Calculated properties

| compound | symmetry | system | functional | remark | result |
|---|---|---|---|---|---|
| gaseous PtS | - | name: platinum monosulfide | G0W0@ωB97X-D3(BJ)//ωB97X-D3(BJ) | not checked against measurements | binding energy of occupied level 1 (counted from the highest, with levels of like energy grouped) 9.0 eV; binding energy of occupied level 2 (counted from the highest, with levels of like energy grouped) 9.2 eV; binding energy of occupied level 3 (counted from the highest, with levels of like energy grouped) 9.3 eV; binding energy of occupied level 4 (counted from the highest, with levels of like energy grouped) 9.3 eV; binding energy of occupied level 5 (counted from the highest, with levels of like energy grouped) 9.8 eV; binding energy of occupied level 6 (counted from the highest, with levels of like energy grouped) 11.0 eV |
| Ru(EtCp)2 adsorbed on Al-terminated RuAl(100) precovered with 1.9 (EtCp) per nm² | - | A = 1.61 nm² | rev-vdW-DF2 | this method missed its lab check on clean surfaces; the layer has a lower arrangement that the search missed | adsorption energy (negative if bound) -0.89 eV; change in adsorption energy from the clean surface (positive if weaker) -0.15 eV |
| hydrogen-terminated silicon (110) with one Si-H bond per top-layer atom | - | etch step (*Si)(*SiH)2Si• + XeF2(g) → (*Si)(*SiH)2SiF + XeF(g) (the dangling bond taking F from XeF2), in-plane cell area of 1.25 nm² | r²SCAN+rVV10 | not checked against measurements; other bonds change too | reaction energy (from the separated reactants to the separated products) -3.26 eV; reaction energy (from the separated reactants to the adsorbed products, before desorption) -6.18 eV; desorption energy of the gaseous product 2.92 eV |
| a bilayer of HfSSe (Se-Hf-S from the bottom) on GaSe in AbbA AcB stacking | - | sites lettered from the bottom, anions in capitals, strained to a common lattice | optB86b-vdW | not checked against measurements | electrostatic potential step (vacuum above minus below) -62.8 mV |
| monoclinic HfO2 | P21/c | W on Hf's site next to interstitial H, net spin 1 μB at charge 0 and 2 μB at charge -1 | HISS + one-dimensional multiphonon theory with HSE06 coupling | other routes probably dominate; such values missed their lab check badly, and real capture can be far faster | direct multiphonon capture cross-section at 300 K (electron capture at charge 0) 3.3e-17 cm² |
| vacant O site near the junction of GeO2 with the (111) surface of Ge | - | depth 1.4 Å from interface 1 into amorphous GeO2, site bonded to 2 Ge, EF at VBM(Ge), relative to gas-phase O2 molecules | DFT-HSE06 | one site in one model; not checked against measurements | formation energy (charge +2) 4.65 eV; formation energy (charge 0) 2.99 eV |
| cubic intermetallic OsAl | Pm-3m | freestanding 0.45-nm-thick (100)-oriented thin film, 3 atomic planes thick, aluminum outermost on each side | DFT-r2SCAN | the relaxation wasn't fully converged; magnetic here, unlike the bulk, perhaps spuriously | relaxed interlayer spacing (layers 1 and 2 from the top) 1.388 Å; relaxed interlayer spacing (layers 2 and 3 from the top) 1.388 Å |
| 4H-carborundum | - | complex formed by a boron dopant on a carbon site and a magnesium dopant on a silicon site, on the quasi-cubic site of C and the quasi-cubic site of Si, net spin 1 μB at charge -2 and 0 μB at charge -3 | DFT-r2SCAN | the pair isn't bound at some charges; one charge would lose its carrier to a band | mass-weighted displacement ΔQ between the charge states (-2/-3) 0.69 amu^½ Å; largest displacement of an atom between the charge states (-2/-3) 0.05 Å |